Computed values

We ran r2SCAN+U on Tl3BaMn2F9 [P-3m1] and found that its magnitude of C_Q(Mn) is 9.91 MHz and its highest zero-field quadrupole resonance frequency of the Mn nuclei is 2.97 MHz.
When LaAu6In [Pmm2, No. 25] is calculated with r2SCAN meta-GGA, the magnitude of C_Q(In) is 216 MHz and the highest zero-field quadrupole resonance frequency of the In nuclei is 35.6 MHz.
When CoMn2O6 [P-31m, No. 162] is calculated with r2SCAN+U+rVV10, the magnitude of C_Q(Mn) is 18.2 MHz, the highest zero-field quadrupole resonance frequency of the Mn nuclei is 5.45 MHz, the principal EFG component V_zz at the O site is 3.88 ×10²¹ V/m², the asymmetry parameter of the electric field gradient at O is 0.89, the magnitude of C_Q(O) is 2.40 MHz and the highest zero-field quadrupole resonance frequency of the O nuclei is 0.646 MHz.
We ran r2SCAN meta-GGA on BaGe [Cmcm, No. 63] and found that its magnitude of C_Q(Ge) is 57.2 MHz and its highest zero-field quadrupole resonance frequency of the Ge nuclei is 9.06 MHz.